{"formula": "Si migration along the Si⁰-Si³⁺-O path at the Si(110)/SiO₂ interface (model A, entry 7, Si-Si bond length 2.34 Å, Si-O-Si bond angle 131°)", "xc": "HSE", "energy change ΔE of the diffusion jump [eV]": 0.05}